Calculations on decohesion at a (111) layer of carbon atoms substituting for silicon in cobalt disilicide (space group #225) (C1 fluorite type, C density 2.05 nm⁻² (1/4 planar primitive cells), cell kept neutral, split between atomic planes 1.53 Å apart, Si as the outermost layer on each side) with RPBE on rescaled r2SCAN geometries (remark: not checked against measurements; may be of another magnetic state) yield a change in work of separation per C solute atom vs. the undoped crystal, without surface relaxation of 0.35 eV, a peak cohesive stress in unrelaxed cleavage, approximated by the stress at r2SCAN's peak-stress opening of 26.4 GPa and a relative change in peak traction compared with the pure crystal, estimated at the r2SCAN peak opening of 5.1 %.